DFT results

compound  space group  case  method  remark  ⁵¹V anisotropic hyperfine coupling constant b (A$_{∥}$ = A$_{iso}$ + 2b) [MHz]
wurtzite ZnO  P63mc  vanadium (V, which isn't a vacancy) on Zn's site, charge +2, spin 1/2, about Cs symmetry, nucleus: V with 4 O at 1.80 to 1.82 Å, part of the defect and with the most spin  HSE06  transition-metal guests' couplings missed their lab check; the orbital term is left out, and may be large  -108